Computed values

- tetragonal BaSrHf2O6 (No. 123), +1.2% [110]/[001] shear strain: GLLB-SC (remark: doubtful) mh* (harmonic average over directions) 1.443 mₑ
- tetragonal Cd2MgWO6 (No. 87), cell parameters taken from Sr2MgWO6: DFT (r2SCAN) (remark: doubtful) mh* (harmonic average over directions) 2.566 mₑ
- rhombohedral Na2MgC2O6 (No. 148), at 7.5 GPa: DFT (r2SCAN) (remark: doubtful) mh* (harmonic average over directions) 5.811 mₑ
- tetragonal SnGeO2 (No. 129), +1.6% (001) biaxial strain: DFT (LDA) mh* (harmonic average over directions) 0.639 mₑ, energy difference ΔE with respect to the unstrained lattice 5.094 meV per atom, ⟨σ∥⟩ (tension positive) 3.521 GPa
- rhombohedral MgZnTi2O6 (No. 146), +0.5% (0001) biaxial strain: WC (remark: doubtful) mh* (harmonic average over directions) 2.078 mₑ
- trigonal MgZn7S6Se2 (No. 156), +1.5% (0001) biaxial strain: r²SCAN+rVV10 mh* (harmonic average over directions) 0.457 mₑ
- rhombohedral AgCoAsCl (No. 160): DFT (r2SCAN) mh* (harmonic average over directions) 3.275 mₑ
- tetragonal Cs2SnICl5 (No. 107), -1.5% (100) biaxial strain: DFT (PBE) mh* (harmonic average over directions) 1.244 mₑ, energy difference ΔE with respect to the unstrained lattice 1.049 meV per atom, ⟨σ∥⟩ (tension positive) -0.240 GPa